Relaxed structures from a DFT study of these cases:
- solid W(C12H21N2)2(NtBu)O (C12H21N2 has SMILES Cc1c(C(C)(C)C)n[n-]c1C(C)(C)C); molecular crystal, hypothetical packing copied from the Mo analogue
- gaseous W(C12H21N2)2(NtBu)O (C12H21N2 has SMILES Cc1c(C(C)(C)C)n[n-]c1C(C)(C)C); hypothetical packing copied from the Mo analogue

They can include metastable forms, forms that only their symmetry keeps from distorting, and reference structures, such as a clean host or a free molecule. Many lattices were held, and may come from another functional.

The crystal (WC28H51N5O), relaxed in rev-vdW-DF2 with the lattice free:
{"group": "P-1", "cell": {"a": 11.719, "b": 15.276, "c": 17.725, "alpha": 103.86, "beta": 90.62, "gamma": 100.49}, "sites": [["C", "2i", 0.0301, 0.0314, 0.6301], ["C", "2i", 0.0329, 0.5655, 0.7868], ["C", "2i", 0.0391, 0.1503, 0.7556], ["C", "2i", 0.0601, 0.2643, 0.4056], ["C", "2i", 0.0791, 0.42, 0.4955], ["C", "2i", 0.08, 0.3956, 0.2069], ["C", "2i", 0.0873, 0.1172, 0.1919], ["C", "2i", 0.0947, 0.5837, 0.8674], ["C", "2i", 0.0953, 0.1979, 0.6337], ["C", "2i", 0.0976, 0.1249, 0.6782], ["C", "2i", 0.1077, 0.2867, 0.5475], ["C", "2i", 0.114, 0.6089, 0.7325], ["C", "2i", 0.1161, 0.1448, 0.0091], ["C", "2i", 0.1242, 0.6027, 0.0954], ["C", "2i", 0.1263, 0.3304, 0.4792], ["C", "2i", 0.1405, 0.2071, 0.5614], ["C", "2i", 0.1553, 0.7622, 0.076], ["C", "2i", 0.1701, 0.3491, 0.9609], ["C", "2i", 0.1975, 0.8805, 0.8916], ["C", "2i", 0.2111, 0.6938, 0.1088], ["C", "2i", 0.2132, 0.1476, 0.5117], ["C", "2i", 0.2165, 0.2065, 0.0603], ["C", "2i", 0.2189, 0.1293, 0.181], ["C", "2i", 0.2242, 0.1176, 0.6954], ["C", "2i", 0.2393, 0.7351, 0.1951], ["C", "2i", 0.249, 0.0362, 0.1394], ["C", "2i", 0.2568, 0.3527, 0.4655], ["C", "2i", 0.2569, 0.1993, 0.134], ["C", "2i", 0.2674, 0.6771, 0.5665], ["C", "2i", 0.2841, 0.1614, 0.2615], ["C", "2i", 0.2884, 0.2851, 0.0457], ["C", "2i", 0.2905, 0.3282, 0.977], ["C", "2i", 0.2954, 0.88, 0.4586], ["C", "2i", 0.2977, 0.8902, 0.6982], ["C", "2i", 0.299, 0.8257, 0.3147], ["C", "2i", 0.3183, 0.8144, 0.2339], ["C", "2i", 0.3206, 0.6751, 0.0652], ["C", "2i", 0.326, 0.2623, 0.9045], ["C", "2i", 0.3306, 0.8985, 0.8868], ["C", "2i", 0.3437, 0.8235, 0.7345], ["C", "2i", 0.349, 0.9945, 0.3792], ["C", "2i", 0.3568, 0.8971, 0.3858], ["C", "2i", 0.3608, 0.8306, 0.8158], ["C", "2i", 0.3651, 0.3988, 0.7052], ["C", "2i", 0.373, 0.9986, 0.883], ["C", "2i", 0.3797, 0.4185, 0.9942], ["C", "2i", 0.38, 0.7422, 0.6962], ["C", "2i", 0.3872, 0.8836, 0.9602], ["C", "2i", 0.3879, 0.7006, 0.6101], ["C", "2i", 0.4098, 0.8712, 0.1981], ["C", "2i", 0.4357, 0.6115, 0.5977], ["C", "2i", 0.4438, 0.6087, 0.2325], ["C", "2i", 0.4502, 0.5825, 0.3671], ["C", "2i", 0.4717, 0.7698, 0.5762], ["C", "2i", 0.4852, 0.8888, 0.3933], ["C", "2i", 0.4971, 0.4361, 0.7128], ["H", "2i", 0.0149, 0.5923, 0.4966], ["H", "2i", 0.0314, 0.978, 0.6623], ["H", "2i", 0.0334, 0.1688, 0.0225], ["H", "2i", 0.0336, 0.7512, 0.5855], ["H", "2i", 0.0363, 0.5553, 0.9074], ["H", "2i", 0.0364, 0.0905, 0.136], ["H", "2i", 0.042, 0.6114, 0.1231], ["H", "2i", 0.0429, 0.0979, 0.7885], ["H", "2i", 0.0529, 0.8464, 0.2542], ["H", "2i", 0.0602, 0.3207, 0.182], ["H", "2i", 0.0613, 0.9645, 0.3812], ["H", "2i", 0.0622, 0.068, 0.228], ["H", "2i", 0.0631, 0.1829, 0.2213], ["H", "2i", 0.0672, 0.0085, 0.5736], ["H", "2i", 0.0693, 0.5963, 0.6748], ["H", "2i", 0.0716, 0.2966, 0.3561], ["H", "2i", 0.078, 0.7773, 0.1076], ["H", "2i", 0.0831, 0.2175, 0.7916], ["H", "2i", 0.0913, 0.1989, 0.3893], ["H", "2i", 0.0961, 0.4529, 0.4468], ["H", "2i", 0.1023, 0.2868, 0.9461], ["H", "2i", 0.1041, 0.0741, 0.0162], ["H", "2i", 0.1051, 0.5737, 0.0325], ["H", "2i", 0.1216, 0.6583, 0.8919], ["H", "2i", 0.1223, 0.4687, 0.5488], ["H", "2i", 0.1251, 0.4098, 0.2647], ["H", "2i", 0.1283, 0.7324, 0.014], ["H", "2i", 0.1288, 0.1412, 0.9471], ["H", "2i", 0.1398, 0.4265, 0.1688], ["H", "2i", 0.1402, 0.6837, 0.7566], ["H", "2i", 0.144, 0.3966, 0.0121], ["H", "2i", 0.1539, 0.89, 0.8395], ["H", "2i", 0.1605, 0.5526, 0.1192], ["H", "2i", 0.1647, 0.8099, 0.8966], ["H", "2i", 0.1725, 0.9287, 0.9429], ["H", "2i", 0.1733, 0.3822, 0.9118], ["H", "2i", 0.1735, 0.5534, 0.8636], ["H", "2i", 0.1926, 0.0763, 0.517], ["H", "2i", 0.1932, 0.579, 0.7257], ["H", "2i", 0.2009, 0.1458, 0.4497], ["H", "2i", 0.2033, 0.8865, 0.4551], ["H", "2i", 0.2034, 0.0084, 0.0815], ["H", "2i", 0.208, 0.6266, 0.5897], ["H", "2i", 0.216, 0.8276, 0.0808], ["H", "2i", 0.2176, 0.9081, 0.7248], ["H", "2i", 0.2237, 0.9854, 0.1742], ["H", "2i", 0.2261, 0.0694, 0.7325], ["H", "2i", 0.2268, 0.7375, 0.5713], ["H", "2i", 0.2535, 0.1118, 0.2964], ["H", "2i", 0.2579, 0.9997, 0.3689], ["H", "2i", 0.2638, 0.1966, 0.8874], ["H", "2i", 0.267, 0.0925, 0.6417], ["H", "2i", 0.2691, 0.2295, 0.2928], ["H", "2i", 0.2691, 0.386, 0.4165], ["H", "2i", 0.2745, 0.6469, 0.504], ["H", "2i", 0.2754, 0.1849, 0.7263], ["H", "2i", 0.2764, 0.8627, 0.6356], ["H", "2i", 0.2962, 0.2911, 0.4516], ["H", "2i", 0.2975, 0.8107, 0.4654], ["H", "2i", 0.2977, 0.6444, 0.0028], ["H", "2i", 0.3048, 0.4007, 0.5174], ["H", "2i", 0.307, 0.1727, 0.5279], ["H", "2i", 0.3208, 0.4309, 0.6668], ["H", "2i", 0.3274, 0.4131, 0.7625], ["H", "2i", 0.3304, 0.2945, 0.8549], ["H", "2i", 0.3318, 0.0151, 0.8334], ["H", "2i", 0.3386, 0.9307, 0.5109], ["H", "2i", 0.3433, 0.0437, 0.1319], ["H", "2i", 0.3472, 0.324, 0.6798], ["H", "2i", 0.3498, 0.5803, 0.2248], ["H", "2i", 0.3523, 0.0456, 0.9366], ["H", "2i", 0.3562, 0.5546, 0.3621], ["H", "2i", 0.3569, 0.8133, 0.9664], ["H", "2i", 0.3591, 0.4671, 0.0468], ["H", "2i", 0.3609, 0.9552, 0.7054], ["H", "2i", 0.3613, 0.6266, 0.0882], ["H", "2i", 0.3654, 0.9326, 0.0119], ["H", "2i", 0.3779, 0.5601, 0.621], ["H", "2i", 0.3782, 0.4512, 0.9452], ["H", "2i", 0.3785, 0.1658, 0.2564], ["H", "2i", 0.3825, 0.8721, 0.1389], ["H", "2i", 0.3837, 0.0451, 0.4336], ["H", "2i", 0.3861, 0.7379, 0.07], ["H", "2i", 0.3989, 0.0147, 0.3318], ["H", "2i", 0.4123, 0.2473, 0.9154], ["H", "2i", 0.4311, 0.9429, 0.232], ["H", "2i", 0.441, 0.8349, 0.5823], ["H", "2i", 0.4412, 0.5828, 0.5349], ["H", "2i", 0.4414, 0.2147, 0.3941], ["H", "2i", 0.4554, 0.6835, 0.2571], ["H", "2i", 0.4627, 0.6573, 0.3921], ["H", "2i", 0.4678, 0.013, 0.8784], ["H", "2i", 0.4683, 0.4073, 0.0038], ["H", "2i", 0.4684, 0.0993, 0.658], ["H", "2i", 0.4704, 0.0603, 0.5549], ["H", "2i", 0.4773, 0.3773, 0.3736], ["H", "2i", 0.4799, 0.7404, 0.5138], ["H", "2i", 0.4818, 0.596, 0.1753], ["H", "2i", 0.4826, 0.8945, 0.958], ["H", "2i", 0.4915, 0.8441, 0.1938], ["H", "2i", 0.4925, 0.8198, 0.3994], ["H", "2i", 0.4929, 0.5521, 0.4074], ["N", "2i", 0.0054, 0.4677, 0.7518], ["N", "2i", 0.0428, 0.2691, 0.6618], ["N", "2i", 0.0496, 0.3224, 0.6095], ["N", "2i", 0.1796, 0.7015, 0.251], ["N", "2i", 0.2157, 0.7573, 0.3234], ["N", "2i", 0.3453, 0.2697, 0.1616], ["N", "2i", 0.3646, 0.3213, 0.1081], ["N", "2i", 0.404, 0.7587, 0.8251], ["N", "2i", 0.4148, 0.7042, 0.7528], ["N", "2i", 0.4813, 0.4661, 0.2517], ["O", "2i", 0.157, 0.5853, 0.373], ["O", "2i", 0.3849, 0.5851, 0.873], ["W", "2i", 0.0722, 0.6301, 0.3155], ["W", "2i", 0.4894, 0.6311, 0.8162]]}

A free molecule (28 C, 51 H, 5 N, 1 O and 1 W atoms), relaxed in rev-vdW-DF2:
86
pbc="F F F"
H 4.453 2.339 -0.614
H 3.722 3.951 -0.712
H 4.036 3.035 -2.189
H 0.168 -2.377 4.434
H -1.246 -3.357 4.019
H -1.454 -1.777 4.794
H -0.682 -2.192 -4.387
H -2.079 -3.284 -4.579
H -1.041 -3.404 -3.127
H -3.589 0.068 -3.577
H -3.625 -1.195 -4.848
H -2.185 -0.156 -4.656
H -3.102 -3.115 -1.625
H -4.119 -3.022 -3.095
H -4.18 -1.712 -1.876
H 0.977 -0.816 -3.303
H 1.491 -0.304 -4.935
H 0.15 0.535 -4.109
H 1.344 2.737 -4.469
H 2.639 1.853 -5.323
H 3.042 2.955 -3.985
H 4.289 0.935 -2.821
H 3.815 -0.108 -4.182
H 3.379 -0.564 -2.513
H -0.603 2.949 1.847
H 0.443 1.662 2.485
H 0.459 3.28 3.245
H 2.156 5.093 0.421
H 1.443 5.271 2.044
H 0.395 4.936 0.636
H 3.033 1.836 2.155
H 2.874 3.375 3.041
H 3.717 3.333 1.478
H -5.363 -0.178 1.822
H -3.978 0.596 1.006
H -4.396 -1.093 0.635
H -2.789 -0.054 4.544
H -4.434 0.437 4.065
H -3.013 1.19 3.288
H -5.092 -1.966 3.453
H -3.502 -2.51 4.03
H -4.04 -2.932 2.385
H 1.821 -2.097 -0.362
H 3.357 -1.922 0.536
H 2.276 -0.516 0.319
H 2.261 -0.157 2.843
H 1.925 -1.504 3.953
H 3.403 -1.523 2.965
H 1.219 -3.819 2.955
H 2.746 -3.819 2.039
H 1.191 -4.025 1.187
O -2.576 1.419 -1.068
N -1.629 -0.983 -2.121
C 2.329 2.339 -1.058
C -0.91 -1.668 2.702
C 1.681 1.535 -2.012
C 1.415 2.462 0.031
C -2.036 -1.071 2.092
C 0.153 -1.542 1.763
N 0.446 1.243 -1.515
N 0.292 1.809 -0.274
N -1.64 -0.638 0.874
N -0.322 -0.928 0.672
C 3.699 2.942 -1.15
C -0.858 -2.325 4.05
C -1.491 -2.705 -3.849
C -2.986 -0.68 -4.113
C -3.521 -2.433 -2.381
C 1.128 0.054 -3.958
C 2.306 2.218 -4.338
C 3.491 0.286 -3.206
C 0.384 2.744 2.286
C 1.371 4.716 1.094
C 2.867 2.918 2.038
C -4.342 -0.345 1.442
C -3.415 0.247 3.69
C -4.047 -2.141 3.151
C 2.303 -1.603 0.496
C 2.335 -1.248 2.966
C 1.691 -3.499 2.015
C -2.389 -1.692 -3.12
C 2.15 1.032 -3.364
C 1.518 3.202 1.351
C -3.447 -0.836 2.592
C 1.606 -1.973 1.817
W -1.269 0.275 -0.934

A free molecule (28 C, 51 H, 5 N, 1 O and 1 W atoms), relaxed in rev-vdW-DF2:
86
pbc="F F F"
H -0.366 3.463 3.647
H -0.208 2.222 4.902
H -1.811 2.737 4.371
H 4.673 0.186 -1.628
H 3.996 0.879 -3.114
H 4.375 -0.845 -3.037
H -3.614 -3.514 -0.754
H -5.053 -3.2 -1.774
H -4.705 -2.157 -0.366
H -3.586 -3.015 -3.886
H -2.186 -3.434 -2.852
H -2.143 -1.957 -3.855
H -4.716 -0.071 -1.822
H -5.082 -1.055 -3.265
H -3.654 0.022 -3.253
H -3.388 1.215 -0.184
H -4.948 1.452 0.652
H -4.038 -0.069 0.859
H -3.62 1.765 4.129
H -4.129 0.239 3.369
H -5.08 1.728 3.112
H -2.568 3.403 0.834
H -2.707 3.7 2.584
H -4.176 3.575 1.589
H 1.016 0.452 5.317
H 1.164 -1.163 4.579
H 2.628 -0.26 5.062
H 1.87 2.518 4.014
H 2.387 2.341 2.32
H 3.419 1.733 3.64
H 2.124 -1.457 2.257
H 3.572 -0.527 2.742
H 2.628 -0.047 1.3
H 3.595 -3.014 -0.13
H 4.154 -4.195 -1.345
H 4.589 -2.476 -1.507
H 1.838 -3.04 -4.101
H 3.128 -4.202 -3.688
H 3.518 -2.481 -3.92
H 1.217 -3.887 -0.49
H 1.853 -5.001 -1.73
H 0.515 -3.891 -2.121
H -0.511 2.393 -1.171
H 0.465 3.81 -0.69
H 0.46 2.334 0.319
H 3.061 2.245 0.146
H 3.832 2.449 -1.445
H 2.896 3.784 -0.741
H 2.394 2.385 -3.584
H 1.576 3.837 -2.953
H 0.618 2.411 -3.441
O -0.99 -2.867 0.547
N -2.31 -1.265 -1.315
C -0.784 1.444 2.973
C 2.582 -0.285 -1.967
C -1.832 1.084 2.107
C 0.304 0.582 2.646
C 1.975 -1.548 -1.791
C 1.61 0.672 -1.565
N -1.379 0.05 1.344
N -0.081 -0.249 1.676
N 0.712 -1.323 -1.357
N 0.49 0.02 -1.222
C -0.795 2.517 4.021
C 3.971 -0.004 -2.459
C -4.248 -2.727 -1.189
C -2.791 -2.603 -3.244
C -4.268 -0.654 -2.64
C -3.938 1.021 0.748
C -4.059 1.328 3.221
C -3.161 3.172 1.734
C 1.619 -0.161 4.63
C 2.376 1.848 3.305
C 2.555 -0.447 2.325
C 3.788 -3.165 -1.204
C 2.764 -3.175 -3.521
C 1.456 -3.989 -1.558
C 0.441 2.709 -0.717
C 2.938 2.688 -0.854
C 1.555 2.735 -2.963
C -3.407 -1.8 -2.083
C -3.232 1.648 1.958
C 1.702 0.466 3.223
C 2.495 -2.953 -2.017
C 1.644 2.187 -1.524
W -0.971 -1.277 -0.163
